{"formula": "LiInW2O6", "sg": "Fm-3m", "xc": "DFT-LDA", "remark": "doubtful: the cell and its end members may not have kept one structure", "energy of mixing from LiWO3 and InWO3 in the R-3c structure [meV/atom]": 53.47}